According to DFT (r2SCAN), B1 Ga2 Ni6 [P-62m] has a calculated energy gap of 0.00 eV.
According to PBE+U, Ba1 O11 Ta2 V2 [R-3m] has a net magnetization of 0.00 μB/atom.